{"compound": "SnC2N2Se2", "space_group": "P-1, No. 2", "system": "at 2 GPa", "method": "rev-vdW-DF2", "theoretical lowest direct band-gap energy E_dir [eV]": 2.083}
{"compound": "AgAuPbO2", "space_group": "C2/c, No. 15", "method": "HSE06 hybrid DFT", "theoretical lowest direct band-gap energy E_dir [eV]": 1.925}
{"compound": "C20H16Br2", "space_group": "P-1, No. 2", "system": "+0.75% biaxial strain in the (001) plane", "method": "DFT-LDA", "theoretical lowest direct band-gap energy E_dir [eV]": 3.353}
{"compound": "Ag4C4N4Te3S", "space_group": "Pm, No. 6", "system": "+1.5% biaxial strain in the (001) plane", "method": "HSE06 hybrid DFT", "theoretical lowest direct band-gap energy E_dir [eV]": 2.638, "median energy of optical transitions [eV]": 6.383}